DFT results

formula	symmetry	system	method	remark	computed energy band gap [eV]
LiCo₂IO₆	R3	+1.5% biaxial strain in the (10-10) plane	HSE06	doubtful: the k-points may have missed a band edge, or a crossing of bands	2.0